DFT results

Task: estimate the PET-OMAD-S (machine-learned potential) result for monoclinic Fe₃YLa₂Si₆ [C2/m, #12] (+2.25% shear strain between [100] and [010]).
Answer: frequency of the lowest Γ-point optical mode (negative values denote imaginary frequencies) 39.72 cm-1

Task: estimate the r²SCAN result for cubic Ru₂Ge [Fm3̄m, #225].
Answer: mean atomic volume 15.6 Å³ per atom

Q: What does r2SCAN+rVV10 give for tetragonal InFe₈ [I4/mmm, #139]?
A: The net magnetic moment μ is 2.36 μ_B/atom.

Q: What does mBEEF give for tetragonal Al₃NiAg₂ [P4/mmm, #123]?
A: The density of states N(E) averaged over approximately EF ± 0.2 eV is 0.194 states/eV per atom.

Q: What does LDA give for Cs3Li3P2 [R-3m]?
A: The bulk modulus K is 20 GPa.

Q: What does GGA-PBEsol give for orthorhombic NiGe₂ [Pnnm, #58]?
A: The formation energy per atom is -0.20 eV/atom.

Task: estimate the r²SCAN result for tetragonal Bi₄Sn₂ZnCd [I4̄, #82] (at 4.5 GPa).
Answer: mean atomic volume 33.2 Å³ per atom

Task: estimate the rVV10 result for monoclinic BSF [P2₁/m, #11] (remark: without LO-TO splitting).
Answer: highest Γ-point phonon frequency 1190 cm-1

Q: What does GGA-PBEsol give for hexagonal SnCuLa₃Se₇ [P6₃, #173] (+2.4% biaxial strain in the (0001) plane, other dimensions held)?
A: The frequency of the lowest Γ-point optical mode (negative values denote imaginary frequencies) is 41.23 cm-1, the average electronic part of the relative permittivity is 9.434 and the direction-averaged n(0) is 3.071.

Task: estimate the GGA-PBEsol result for monoclinic Bi₂Ga₂Fr₂O [C2/m, #12].
Answer: mean atomic volume 32.1 Å³ per atom

Task: estimate the BEEF-vdW result for In4GaPAs4 [Imm2] (-2.4% uniaxial strain along [010], other dimensions held) (remark: without LO-TO splitting).
Answer: highest Γ-point phonon frequency 306 cm-1

Task: estimate the GGA-PBEsol result for TaRuCoZn [F-43m].
Answer: bulk modulus K 241 GPa

Q: What does PBEsol0 give for Ge7S3Se4 [R3m]?
A: The mean atomic volume is 21.3 Å³ per atom.

Task: estimate the PBEsol+DMFT result for tetragonal AlZn₂Mo [P4/mmm, #123] (+4.5% shear strain between [100] and [001]).
Answer: largest persistent d-electron local moment in the paramagnet 0.299 μ_B, maximum instantaneous local moment of a d shell 1.704 μ_B and ratio of the quasiparticle effective mass to the band mass 1.227

Q: What does HSE06 give for tetragonal RhVZr₂ [P4/mmm, #123]?
A: The formation energy per atom is -0.42 eV/atom.

Task: estimate the HSE06 result for tetragonal Ag₂Au₃ [I4/mmm, #139].
Answer: formation energy per atom -0.06 eV/atom